Simulation summary

At the r²SCAN level, orthorhombic InZn2Co (No. 63) shows a ρ of 7.91 g/cm3, a decomposition energy ΔEd (compound minus competing phases) of 145 meV/atom, an atomisation energy per atom of 2.43 eV atom⁻¹ and a density of states at the Fermi level of 0.31 per eV per atom.
According to r²SCAN, Zn3Be2O5 (Pmmm) has a formation energy per atom of -1.97 eV atom⁻¹.
According to r²SCAN, rhombohedral Mg5O3 (No. 166) has a decomposition energy ΔEd (compound minus competing phases) of 130 meV/atom and a density of states at the Fermi level of 0.14 per eV per atom.
According to r²SCAN with spin-orbit coupling, self-consistent, FeIrGa (C2/m) has a self-consistent r2SCAN magnetocrystalline anisotropy constant K of 4.93 MJ/m³ and a MAE per magnetic atom (r2SCAN, self-consistent) of 1.232 meV.
According to r²SCAN, monoclinic Ga2BaGeTe5 (No. 6) has a total magnetic moment per atom of 0.00 μB/atom.
At the r²SCAN level, Mn4Zn3Ga2 (I4/mmm) shows a ρ of 7.03 g/cm3, an atomisation energy per atom of 2.62 eV atom⁻¹ and a density of states at the Fermi level of 0.638 per eV per atom.
According to r²SCAN+U, orthorhombic V2CrO3F3 (No. 31) has a ρ of 4.41 g/cm3 and a decomposition energy ΔEd (compound minus competing phases) of 11 meV/atom.
According to r²SCAN+rVV10, orthorhombic Bi3Ag (No. 64) has a ρ of 10.75 g/cm3, a decomposition energy ΔEd (compound minus competing phases) of 161 meV/atom, an atomisation energy per atom of 2.54 eV atom⁻¹ and a density of states at the Fermi level of 0.50 per eV per atom.
At the r²SCAN level, K2FeTe2 (Ibam) shows a ρ of 3.68 g/cm3 and an atomisation energy per atom of 3.04 eV atom⁻¹.
At the r²SCAN level, tetragonal Ta2Sc2N (No. 98) (remark: the magnetic order is undecided) shows a site magnetic moment (max.) of 0.18 μ_B, a volume magnetization μ0M of 0.00 T, a magnitude of the spin polarisation P at the Fermi energy of 0.00 % and an E(lowest non-FM order) − E(FM) of -85 meV per magnetic atom.
According to r²SCAN, AuScGeO5 (Cc) has a ρ of 7.38 g/cm3, a decomposition energy ΔEd (compound minus competing phases) of 158 meV/atom and an atomisation energy per atom of 4.99 eV atom⁻¹.
At the r²SCAN+rVV10 level, Be3Bi2P4 (P-1) shows a formation energy per atom of -0.22 eV atom⁻¹.
At the r²SCAN level, tetragonal Al2RhNiMn (No. 107) shows an elastic shear modulus of 73 GPa and an elastic modulus of 189 GPa.
At the r²SCAN level, MnCo2Ge2 (P-3m1) shows a K0 of 133 GPa.
According to r²SCAN, the (210) surface of TaNiSn (F-43m) (no spin) (remark: perhaps lowered by a distortion) has a surface energy σ of 1.47 J/m².
According to r²SCAN, IrSiO4 (P21) has a formation energy per atom of -1.90 eV atom⁻¹.
According to r²SCAN+rVV10, rhombohedral Zr2As2Te (No. 166) has an average volume per atom of 23.3 Å3/atom.
According to GGA-PBEsol, rhombohedral Nb3N2 (No. 167) has a ρ of 8.36 g/cm3 and a density of states at the Fermi level of 0.53 per eV per atom.
At the r²SCAN level, monoclinic TaScLuLiO6 (No. 6) shows a formation energy per atom of -3.40 eV atom⁻¹.
According to r²SCAN, SmFe4B (P6/mmm) has a ρ of 7.94 g/cm3, a decomposition energy ΔEd (compound minus competing phases) of 37 meV/atom and a density of states at the Fermi level of 0.45 per eV per atom.
According to PBEsol+DMFT at 600 K, SrRuN (P42/mmc) (double counting: following, bands: pbesol, kelvin: 600) has a minimum of the magnetic-ion character at the VBM and at the CBM (DMFT, 0 if gapless or if the gap is set by a wide band) of 0.00 %.
According to r²SCAN+rVV10, HfSiF8 (P-1) has a formation energy per atom of -3.72 eV atom⁻¹.
According to r²SCAN, a tetragonal Co2YLuC2(103) slab (No. 115) has a surface energy σ of 2.16 J/m².
At the r²SCAN level, monoclinic InBa3N3 (No. 11) shows an average volume per atom of 26.0 Å3/atom.